Computed values

| Formula | Space group | Theory | Result |
|---|---|---|---|
| NiGa2Al6 | P-62m | r2SCAN meta-GGA | nearest neighbours (Ni–Al) 2.46 Å; nearest neighbours (Ga–Al) 2.58 Å |
| Ce$_{2}$N$_{6}$NpSr$_{3}$ | C2/m, No. 12 | r2SCAN meta-GGA | nearest neighbours (Np–N) 2.17 Å; nearest neighbours (Ce–N) 2.43 Å; nearest neighbours (Sr–N) 2.68 Å |
| O$_{20}$RhRu$_{4}$Sr$_{10}$ | I4/m, No. 87 | r2SCAN meta-GGA | nearest neighbours (Ru–O) 1.93 Å; nearest neighbours (Rh–O) 1.98 Å; nearest neighbours (Sr–O) 2.40 Å |
| AgCoF$_{4}$ | Cmmm, No. 65 | r²SCAN+U | nearest neighbours (Co–F) 1.83 Å; nearest neighbours (Ag–F) 2.39 Å |
| K$_{3}$PaTe$_{6}$U$_{2}$ | C2/m, No. 12 | r²SCAN+rVV10 | nearest neighbours (Pa–Te) 3.14 Å; nearest neighbours (U–Te) 3.17 Å; nearest neighbours (K–Te) 3.46 Å |
| As$_{3}$LaZn$_{3}$ | R$\bar{3}$, No. 148 | r2SCAN meta-GGA | nearest neighbours (Zn–As) 2.51 Å; nearest neighbours (La–As) 3.05 Å |
| MnNa$_{2}$NpS$_{4}$ | P2/m, No. 10 | r2SCAN meta-GGA | nearest neighbours (Mn–S) 2.63 Å; nearest neighbours (Np–S) 2.65 Å; nearest neighbours (Na–S) 2.86 Å |
| NpPdSe$_{3}$Sr | P2$_{1}$/m, No. 11 | r²SCAN+rVV10 | nearest neighbours (Pd–Se) 2.51 Å; nearest neighbours (Np–Se) 2.78 Å; nearest neighbours (Sr–Se) 3.14 Å |
| Au$_{2}$CuPt | P4mm, No. 99 | r2SCAN meta-GGA | nearest neighbours (Pt–Cu) 2.60 Å; nearest neighbours (Cu–Au) 2.68 Å; nearest neighbours (Au–Au) 2.86 Å |
| Cs4Ce3ThTe8 | R-3m | r²SCAN+rVV10 | nearest neighbours (Th–Te) 3.17 Å; nearest neighbours (Ce–Te) 3.22 Å; nearest neighbours (Cs–Te) 3.78 Å |
| InLa$_{5}$Pd$_{2}$ | I4/mcm, No. 140 | r2SCAN meta-GGA | nearest neighbours (Pd–Pd) 3.08 Å; nearest neighbours (La–Pd) 3.12 Å; nearest neighbours (La–In) 3.47 Å |
| CeK$_{2}$MgS$_{4}$ | P2/m, No. 10 | r²SCAN+rVV10 | nearest neighbours (Ce–S) 2.68 Å; nearest neighbours (Mg–S) 2.68 Å; nearest neighbours (K–S) 3.14 Å |
| Hf$_{3}$P$_{2}$Ru$_{3}$Si | P$\bar{6}$2m, No. 189 | r2SCAN meta-GGA | nearest neighbours (Ru–P) 2.47 Å; nearest neighbours (Ru–Si) 2.47 Å; nearest neighbours (Hf–P) 2.70 Å |
| TlAuS | Pmma | r²SCAN+rVV10 | nearest neighbours (Au–S) 2.32 Å; nearest neighbours (Tl–S) 3.06 Å |
| Ce8C4O3 | C2/m | r2SCAN meta-GGA | nearest neighbours (Ce–C) 2.51 Å; nearest neighbours (Ce–O) 2.56 Å |
| AsCrTi | Pnma, No. 62 | r2SCAN meta-GGA | nearest neighbours (Cr–As) 2.47 Å; nearest neighbours (Ti–As) 2.62 Å |
| YMgNiZn | F-43m | r2SCAN meta-GGA | nearest neighbours (Mg–Ni) 2.87 Å; nearest neighbours (Y–Ni) 2.87 Å; nearest neighbours (Y–Zn) 2.87 Å |
| IrLaMgZn$_{2}$ | Imm2, No. 44 | r2SCAN meta-GGA | nearest neighbours (Ir–Zn) 2.53 Å; nearest neighbours (Zn–Zn) 2.69 Å; nearest neighbours (Mg–Zn) 2.71 Å; nearest neighbours (La–Ir) 3.02 Å |
| O$_{12}$S$_{3}$TiZn | R3c, No. 161 | r2SCAN meta-GGA | nearest neighbours (S–O) 1.44 Å; nearest neighbours (Ti–O) 1.93 Å; nearest neighbours (Zn–O) 2.06 Å |
| CuFO$_{3}$Ta | P$\bar{1}$, No. 2 | r2SCAN meta-GGA | nearest neighbours (Ta–O) 1.78 Å; nearest neighbours (Cu–O) 1.85 Å; nearest neighbours (Cu–F) 2.00 Å |
| Ga$_{4}$Sr$_{5}$Zn | P4/mmm, No. 123 | r2SCAN meta-GGA | nearest neighbours (Sr–Ga) 3.35 Å; nearest neighbours (Sr–Zn) 3.38 Å |
| AuBaIn$_{2}$Sn | Imm2, No. 44 | r2SCAN meta-GGA | nearest neighbours (Au–In) 2.72 Å; nearest neighbours (Au–Sn) 2.80 Å; nearest neighbours (Ba–In) 3.65 Å |
| LaScZn$_{2}$ | P4/mmm, No. 123 | r2SCAN meta-GGA | nearest neighbours (Sc–Zn) 2.86 Å; nearest neighbours (La–Zn) 3.30 Å |
| AgCrF$_{4}$ | P2$_{1}$/c, No. 14 | r²SCAN+U | nearest neighbours (Cr–F) 1.88 Å; nearest neighbours (Ag–F) 2.31 Å |
| Br$_{4}$CsSTa | C2, No. 5 | r²SCAN+rVV10 | nearest neighbours (Ta–S) 2.16 Å; nearest neighbours (Ta–Br) 2.51 Å; nearest neighbours (Cs–Br) 3.70 Å |
| As$_{2}$CrCuSr | I$\bar{4}$m2, No. 119 | r2SCAN meta-GGA | nearest neighbours (Cr–As) 2.47 Å; nearest neighbours (Cu–As) 2.47 Å; nearest neighbours (Sr–As) 3.34 Å |
| MgCo4Ge6 | I-42m | r2SCAN meta-GGA | nearest neighbours (Co–Ge) 2.28 Å; nearest neighbours (Mg–Co) 2.84 Å |
| AgCl$_{8}$Cu$_{2}$Rb$_{3}$ | C2/m, No. 12 | r²SCAN+U+rVV10 | nearest neighbours (Cu–Cl) 2.16 Å; nearest neighbours (Ag–Cl) 2.50 Å; nearest neighbours (Rb–Cl) 3.14 Å |
| La2Pt3Al4Ge | P-4m2 | r2SCAN meta-GGA | nearest neighbours (Pt–Al) 2.46 Å; nearest neighbours (Al–Ge) 2.59 Å; nearest neighbours (La–Al) 3.31 Å |
| Mn5OF11 | P1 | r²SCAN+U | nearest neighbours (Mn–O) 1.84 Å; nearest neighbours (Mn–F) 1.86 Å |
| AuInSrZn$_{2}$ | I4mm, No. 107 | r2SCAN meta-GGA | nearest neighbours (Au–Zn) 2.61 Å; nearest neighbours (Zn–In) 2.71 Å; nearest neighbours (Sr–Zn) 3.47 Å |
| Br$_{2}$GeSe | Pnna, No. 52 | r²SCAN+rVV10 | nearest neighbours (Ge–Br) 2.30 Å; nearest neighbours (Ge–Se) 2.36 Å |